WC predicts that a (001)-oriented film of YPt4Ge (film thickness ~14 Å, plane indexed on the ordered lattice) has a density of states within about 0.2 eV of the Fermi energy of 0.407 states/eV per atom. HSEsol predicts that the (001) surface plane of MgHf5Ir6 (Immm) (19.6 Å thick film) has a vacuum work function of 4.61 eV. SCAN+rVV10 predicts that the (010) surface plane of K2PtSb2 (Cmcm) (14.5 Å thick film) has an EA of 2.00 eV. rMS-RPBEl gives a (110) film of ScPtSn (about 9 Å thick) a density of states within about 0.2 eV of the Fermi energy of 0.708 states/eV per atom. HSE06 hybrid DFT predicts that NiTaO4 (I41md) has a computed widest band gap in the vicinity of the Fermi level of 2.009 eV, a computed ε(lowest unoccupied) − ε(highest occupied) of 2.009 eV and a maximum atom-resolved spin moment of 1.073 Bohr magnetons. r2SCAN+rVV10 gives Ti substituting for Al (site 2 of 2) in CaAl2O4 (P21/m) (1 in 16) a net spin magnetisation per cell of 1 Bohr magnetons and a maximum atom-resolved spin moment of 0.683 Bohr magnetons. DD-PBE0 predicts that Al2B4N5As (R3) has a computed widest band gap in the vicinity of the Fermi level of 4.591 eV and a computed ε(lowest unoccupied) − ε(highest occupied) of 4.591 eV. r2SCAN meta-GGA predicts that antimony on the selenium site (site 5 of 6) in a sheet of Pt2SSe3 (dopant: Sb, 8.33%) has a distance between the outermost atomic planes of 2.958 angstrom, an avg. dopant–NN distance (3 neighbors) of 2.649 angstrom and a change in the in-plane area per atom of 0.605 %. r2SCAN+D3(BJ)-ATM predicts that RuRh5Al6 (Immm) has a density of states within about 0.4 eV of the Fermi energy of 0.167 states/eV per atom. r2SCAN meta-GGA predicts that Nb2V4MoMn (Cmmm) has an average distance between V and its 14 nearest neighbours of 2.830 angstrom. r2SCAN meta-GGA gives a sheet of ScBiTe3 (R3m) (2 layers) (remark: doubtful) an EA of 5.75 eV. DFT (PBEsol) gives the (11-20) surface plane of OsTlO3 (R-3) (5.4 Å thick film) a surface energy γ of 0.53 J m⁻². DFT-LDA predicts that neutral copper in an interstitial position in MgCdZn5O7 (R3m) (42-atom simulation cell, with respect to the elemental phases) (remark: doubtful: it includes the strain energy of another functional's geometry) has a ΔE_f of 1.92 eV. r2SCAN meta-GGA gives iodine on the sulfur site (4-fold site) in V3S4 (P63/m) (site fraction 1/16) an a of 9.238 angstrom, a length of lattice vector c of 3.247 angstrom, an avg. dopant–NN distance (4 neighbors) of 2.745 angstrom and a ΔV_atom/V_atom of 2.339 %. HSEsol predicts that the (010) surface of TiAlV2C4 (C2/m) (4.4 Å film) (remark: doubtful: the cells may differ in a second way, such as a distortion that only some of them made, so their differences needn't come from the stated change) has a density of states within about 0.2 eV of the Fermi energy of 0.112 states/eV per atom. HSE06 hybrid DFT predicts that Pb8S5Se3 (P-1) has a computed widest band gap in the vicinity of the Fermi level of 0.837 eV and a computed ε(lowest unoccupied) − ε(highest occupied) of 0.837 eV.